Computed values

transition-state theory on optB88-vdW//r2SCAN+rVV10 run on amorphous SiO2 with 4.1 OH per nm², reaction O-H* + Cu(hfac)2 → O-Cu(hfac)* + Hhfac (Cu(hfac)2 = bis(hexafluoroacetylacetonato)copper), 2.90 nm² cell, gas at 10 Pa (remark: not checked against measurements; one patch of a glass that a learned potential made; the slab has a lower form) finished: E_a for desorption of the gaseous product (Arrhenius, 250 °C) = 0.57 eV, decadic logarithm of the rate constant for release of the gaseous product from the surface in s⁻¹ at 250 °C = 12.9